{"formula": "loss of a C atom from CCCC* to the Mo(110) surface, leaving CCC* + C*", "xc": "RPBE//rev-vdW-DF2", "remark": "not checked against measurements", "reaction energy E_rxn, non-interacting separate adsorbates [eV]": 0.06}